Calculated properties

DFT-HSE06 predicts that the (100) surface of CaCo2P2 (P4/nmm) (11.5 Å film) has a work function φ of 3.83 eV.
DFT-HSE06 predicts that the (100) surface of LaCoIrGe2 (I-4m2) (6.1 Å film) has a work function φ of 3.72 eV.
DFT-HSE06 gives the (110) Hf2VZn surface (P4/mmm) (11.6 Å film) a work function φ of 4.41 eV.
DFT-r2SCAN predicts that the (101) W2Co surface (I4/mcm) (7.4 Å film) (remark: doubtful: the cells may differ in a second way, such as a distortion that only some of them made, so their differences needn't come from the stated change) has a work function φ of 4.81 eV.